DFT results

## Re3Si in P4_2/n, no. 86
r²SCAN results
E_form: -0.1 eV/atom
measured: Re3Si (phase not stated): formation enthalpy = -52.72 kJ/mol

## β-AlLiO2
G0W0 from r2SCAN results
computed spin-orbit-corrected G0W0 minimum direct gap: 8.80 eV
lowest direct bandgap relative to the fundamental bandgap (one-shot GW with spin-orbit interaction): 0.22 eV

## grossite Al4CaO7
r2SCAN+rVV10 results
ρ: 2.92 g cm⁻³
formation energy ΔEcp relative to the most competing phases: 29 meV atom⁻¹
cohesive energy per atom: 6.44 eV/atom
measured: density = 2.88 g/cm³ (grossite, calculated from X-ray cell)

## Mo6N39Ti30W in P-31m, no. 162
GGA-PBEsol results
E_form: -1.6 eV/atom

## Ca4Ge2S3 in P-3m1, no. 164
r2SCAN+rVV10 results
ρ: 3.26 g cm⁻³
formation energy ΔEcp relative to the most competing phases: 11 meV atom⁻¹
cohesive energy per atom: 4.75 eV/atom

## Au7Hg in P-6m2, (10-13) surface
r²SCAN results
surface energy per unit area: 0.8 J/m2

## O3Sb2 in Pnma, no. 62
HSE06+D3 results
computed direct band gap: 3.95 eV
computed E_gap with SO coupling: 3.82 eV
ρ: 5.83 g cm⁻³
formation energy ΔEcp relative to the most competing phases: 21 meV atom⁻¹
measured: O3Sb2 (orthorhombic, Pccn): optical gap = 3.3 eV; O3Sb2 (senarmontite, Fd-3m): band gap = 4.2 eV; O3Sb2 (valentinite, Pccn): density = 5.76 g/cm³ (298 K)

## ordered Ge0.5Si0.5 in P2_1, no. 4
r²SCAN results
E_form: 0.0 eV/atom